{"formula": "orthorhombic Sn9TiO20", "sg": "Cmmm", "xc": "HSE06", "calculated band gap [eV]": 3.1}
{"formula": "CaRuRhSi2", "sg": "I-4m2", "xc": "r²SCAN", "α_V/3 at room temperature (r2SCAN, full QHA) [ppm/°C]": 8.8, "fraction of the positive contribution to thermal expansion canceled by modes with negative Grüneisen parameters at room temperature (r2SCAN) [%]": 0.00}
{"formula": "L21 AlMnPd2", "xc": "r²SCAN", "remark": "the magnetic order is undecided", "largest local moment [Bohr magnetons]": 4.07, "saturation magnetisation μ_0M_s [T]": 0.88, "unsigned degree of spin polarisation at E_F [%]": 19, "energy of the lowest non-ferromagnetic order relative to the ferromagnetic state [meV per magnetic atom]": 0.0, "measured": "AlMnPd2 (cubic, Pm-3m): ordered moment 4.4 μB (for Mn, 4.2 K)"}
{"formula": "tetragonal MnMgTe2", "sg": "P-4m2", "xc": "PBEsol+U, on the structure from r2SCAN, of the electrons alone, at long wavelengths", "Δn": 0.018, "refr. index": 2.473}